Calculated properties

PBEsol (partly with r2SCAN force constants) + T-matrix and Boltzmann transport run on 3C-SiC in F-43m, Se on C's site, charge +2, no free-carrier scattering, 1e20 defects/cm³ (remark: the same calculation in r2SCAN missed its lab check on dopants that give free carriers; the defect's scattering is probably a little low; may not be converged in the phonon mesh) finished: reduction of the lattice thermal conductivity at 300 K = 60 %, added thermal resistivity at 300 K = 3.2 m K/kW